First-principles data

Y$_{2}$RuPt$_{3}$Ga$_{4}$ [#115], neutral Ru-site vacancy (VRu), relative to the pure elements, supercell of 40 atoms
functional: r2SCAN
energy of formation: 0.39 eV

PuTe$_{2}$ [#129], (100) slab, t$_{film}$ = 10.9 Å
functional: BEEF-vdW
net spin moment: 1.61 μB/atom

Ga$_{6}$AlAs$_{5}$Sb$_{2}$ [#119]
functional: PBEsol0
calculated largest spacing between adjacent energy levels near the Fermi level: 1.513 eV
calculated energy of the lowest unoccupied state relative to the highest occupied state: 1.513 eV

In2GaTe3 [C2/m]
functional: LDA
formation energy from the elements: -0.29 eV per atom